{"compound": "amorphous SiO₂ with 4.1 OH groups/nm²", "system": "C atom (in a molecule with no bond to the surface; bonded to H and 2 N) of intact adsorbed imidazole, coverage = 0.69/nm2", "method": "r2SCAN ΔSCF on r2SCAN+rVV10 geometries", "remark": "not checked against measurements; one small patch, and a learned potential made the glass; the surface is metastable, as it has a lower form", "core-level C 1s binding-energy shift (relative to C bonded to H and 2 N in gaseous imidazole) [eV]": -0.09, "initial-state part of the C 1s shift (relative to C bonded to H and 2 N in gaseous imidazole) [eV]": 0.77, "final-state (screening) part of the C 1s shift (relative to C bonded to H and 2 N in gaseous imidazole) [eV]": -0.86}